1. CdZnGe<sub>4</sub>O<sub>10</sub> (Amm2), -1.6% isotropic strain within the (001) plane: HSE06 hybrid DFT calculated smallest direct gap 3.142 eV
2. MnFePt<sub>2</sub> (Pmmm), -0.8% strain applied along the [010] axis: DFT (PBE) density of states within about 0.4 eV of the Fermi level 0.637 states/eV per atom, largest spin moment on one atom 3.573 μB, energy relative to the unstrained cell 0.577 meV/atom, uniaxial stress, positive in tension -1.375 GPa